With ωB97X-D3(BJ), we obtain for gaseous In(OH)(Me-amd)2⁺ (doublet, cation of: bis(N,N'-dimethylacetamidinato)(hydroxo)indium) a lowest Hirshfeld spin population on one N,N'-dimethylacetamidinato ligand of 0.00 and a highest Hirshfeld spin population on one N,N'-dimethylacetamidinato ligand of 0.98.